CHCCCCH adsorbed on Mo(110) by rev-vdW-DF2 => shortest bond from adsorbate C to surface Mo 2.16 Å, C-H bond length within the adsorbate 1.10 Å, longest C-C bond length within the adsorbate 1.47 Å